Crystal; Symmetry; Case; Theory; Remark; Result
cubic InAl3P4; P-43m, No. 215; Be_In center, ordered alloy, chemical potentials referenced to the elemental phases; rev-vdW-DF2 with HSE06 band edges; not checked against measurements; "E_form (EF at midgap) -0.14 eV; stable charge state q at midgap EF -1 e"
ζ-niobium pentoxide; -; Fe_i center, each chemical potential set to the energy per atom of the pure element; r2SCAN with HSE06 band edges; "a lower state may be missing; not checked against measurements"; "E_form (EF at midgap) -2.69 eV; stable charge state q at midgap EF 3 e"
rhombohedral Bi3SbTe6; R-3m, No. 166; P_Te center, chemically ordered alloy, 6c lattice site, 3-fold coordinated by Bi at an average of 3.07 Å, atoms exchanged with the pure elemental phases; r2SCAN+rVV10 with HSE06 band edges; not checked against measurements; "E_form (EF at midgap) 1.04 eV; stable charge state q at midgap EF -1 e"
cubic GaAl3P4; P-43m, No. 215; Zn_Al center, ordered alloy, chemical potentials referenced to the elemental phases; HSE; not checked against measurements; "E_form (EF at midgap) 1.14 eV; stable charge state q at midgap EF -1 e; ΔEf(q = -1) with the Fermi energy at the VBM 2.30 eV"
YAG (Y3Al5O12); Ia-3d; Ag on Al's site, on the 16a site with 6 O neighbours at a mean 1.92 Å, with the pure elements as reservoirs; rev-vdW-DF2 with HSE06 band edges; not checked against measurements; "E_form (EF at midgap) 9.18 eV; stable charge state q at midgap EF -1 e"
orthorhombic Sb2Se3; Pnma; interstitial Mo, with the pure elements as reservoirs; r2SCAN+rVV10 with HSE06 band edges; "a lower state may be missing; not checked against measurements"; "E_form (EF at midgap) 0.79 eV; stable charge state q at midgap EF 3 e"
rhombohedral Pb2ZrTiO6 (PZT 50/50); R3m, No. 160; Fe_Pb center, Wyckoff 3a site with 9 O neighbours, mean distance 2.77 Å, chemical potentials set to the elemental phases; r2SCAN with HSE06 band edges; "a lower state may be missing; not checked against measurements"; "E_form (EF at midgap) 0.74 eV; stable charge state q at midgap EF 1 e"
rhombohedral perovskite lanthanum aluminate; -; Be_La center, each chemical potential set to the energy per atom of the pure element; rev-vdW-DF2 with HSE06 band edges; not checked against measurements; "E_form (EF at midgap) 5.15 eV; stable charge state q at midgap EF -1 e"